First-principles data

PBE predicts that Ba₃SrO₂I₄ (space group #8) (-1.2% axial strain in the [010] direction) has a lattice parameter a of 15.59 Å, a unit cell dimension b of 6.734 Å, a unit-cell parameter c of 7.857 Å, a theoretical density of 4.725 g/cm^3, an average nearest-neighbor distance ⟨dNN⟩ of 2.893 Å and a minimum first-shell distance around O of 2.389 Å.
PBE+U predicts that NaMgMnF6 (space group C2/c) has a lattice parameter a of 5.395 Å, a unit cell dimension b of 9.084 Å, a unit-cell parameter c of 8.970 Å and a conventional unit cell angle β of 91.60 deg.
r2SCAN predicts that SnZn₃Te₄ (space group #123) (at p = 2 GPa) has a lattice parameter a of 4.147 Å, a unit-cell parameter c of 11.55 Å, a theoretical density of 6.901 g/cm^3, an average nearest-neighbor distance ⟨dNN⟩ of 2.816 Å, a minimum first-shell distance around Zn of 2.773 Å and a maximum first-shell bond length around zinc of 2.994 Å.
rev-vdW-DF2 gives GeSi4C5 (space group R3m) (at 1.5 GPa) a lattice parameter a of 2.706 Å, a unit-cell parameter c of 50.72 Å, a theoretical density of 3.796 g/cm^3, an average nearest-neighbor distance ⟨dNN⟩ of 1.887 Å, a minimum first-shell distance around Ge of 2.590 Å and a maximum first-shell bond length around germanium of 2.706 Å.